| compound | space group | method | shear modulus [GPa] | Young's modulus [GPa] | Poisson ratio | density [g/cm³] | hydrostatic bulk modulus [GPa] | universal anisotropy index |
|---|---|---|---|---|---|---|---|---|
| tetragonal Ba2AgZn4In3 | P-4m2, tetragonal | DFT-r2SCAN | 19.7 | 51.9 | 0.32 | 6.56 | 46.9 | 0.48 |